Compound; System; Theory; Remark; C_Q(¹⁷O) [MHz]
a-InGaZnO4 model prepared by cooling at 3 K/ps; "O atom (bonded to 1 In and 3 Ga; 3.70 Å from the defect) at interstitial H (charge -1; as H on metal; nearest metals Ga at 1.7 Å, Zn at 1.8 Å, Ga at 2.5 Å, In at 2.9 Å and In at 3.2 Å)"; HSE06 on r2SCAN geometries; "such values missed their lab check; a learned potential made the glass; usually not the lowest form at this charge"; 2.56